DFT results

| Formula | Case | Theory | Remark | Areal density of Hf(film)–Ru(electrode) contacts [per nm²] | Closest Hf(film)···Ru(electrode) contact [Å] | Mean interfacial bond length between film Hf and electrode Ru [Å] |
|---|---|---|---|---|---|---|
| orthorhombic (Pca2_1) Hf$_{0.5}$Zr$_{0.5}$O$_{2}$(111) ferroelectric capacitor with Ru(0001) electrodes at zero bias | 6 cation planes thick, ordered alloy, hcp Ru strained to fit the film, abrupt single-domain model, polarization counted from cubic fluorite, with 1/2 O removed and 1/2 N added for each outermost cation at its top interface, polarized away from the top interface, at the interface that the polarization points toward | r2SCAN+rVV10 | not checked against measurements | 13.3 | 2.96 | 3.28 |